DFT results

- hexagonal Ag7AuAl8O16 in P-6m2, hexagonal: hybrid DFT (HSE06) computed band gap 2.42 eV
- ScGe2 in Cmcm: DFT (r2SCAN) heat of formation -0.57 eV atom⁻¹
- orthorhombic Y2ThIr in Pnma, orthorhombic: DFT (r2SCAN) (remark: the magnetic order is undecided) max. atomic moment 0.05 μB, μ_0M 0.05 T, absolute value of the spin polarization at E_F 11 %
- monoclinic Ba3MoO6 in P21/c, monoclinic: DFT (r2SCAN) magnetization M 0.00 μB per atom
- monoclinic BaAu2Bi2 in P21/m, monoclinic, neutral Bi vacancy (VBi), Bi-rich: r2SCAN+rVV10 ΔE_f 0.89 eV
- Ba4CdSn11O16 in Pm: r2SCANh computed band gap 1.59 eV
- tetragonal Sr3SnO5 in I4/mcm, tetragonal: G₀W₀@r2SCAN computed QP gap at the G0W0 level 3.45 eV
- orthorhombic Zr3N4 in Cmcm, orthorhombic, neutral N vacancy (VN): DFT (r2SCAN) change in net spin moment caused by a single vacancy 0.53 μB